Computed values

compound  symmetry  functional  remark  me* [mₑ]
Sr2Cu2MgO2S2  No. 139  AM05  -  0.25
Bi4Se3O4  Amm2  r²SCAN+D3(BJ)  -  0.44
calcium trisulfide  No. 41  DFT (LDA)  -  0.58
Mg2Ge2PSb3  No. 5  PBEsol+D3(BJ)  -  0.07
NaInS2  No. 5  DFT (r2SCAN)  -  0.23
Al2GaN3  No. 164  DFT (PBEsol)  -  0.35
Li2YAlSe2S2  No. 5  DFT (r2SCAN)  -  0.84
ordered Ga0.8Al0.2N  No. 160  optB88-vdW  -  0.19
NaLiPdF6  No. 149  DFT (PBEsol)  doubtful  4.56
Mg2PbGePAs3  P1  HISS  -  0.12
barium zirconium sulfide  No. 65  DFT (PBEsol)  doubtful  0.27
LiSnGaF6  No. 149  mBEEF  -  0.67
SrVO2  No. 12  DFT (r2SCAN)  doubtful  0.87
RbScO2  I-42d  DFT (r2SCAN)  -  0.46
Hg3Mg4Se7  No. 146  DFT (PBEsol)  -  0.10
ordered RbI0.5Cl0.5  No. 38  DFT (r2SCAN)  -  0.39
Mg2In3GaO8  No. 166  DFT (r2SCAN)  -  0.28
Na2Be2PAs  P-6m2  mTASK  -  0.63
LiCuSc2Se4  I-42m  DFT (PBEsol)  -  1.23
BaAgAsO4  No. 63  DFT (LDA)  -  0.36
Cu2GaBS4  I-42m  MVS  doubtful  0.30
Na2YBiO4  No. 10  HSE12  -  0.47
AlPSe4  No. 82  DFT (LDA)  -  0.49
Au2HgSnSSe3  No. 8  DFT (r2SCAN)  -  0.33